DFT results

r2SCAN+rVV10 predicts that Sn₂KP₂ in R3̄m, No. 166 has a ρλ product along the least favorable axis of 122 ×10⁻¹⁶ Ω m².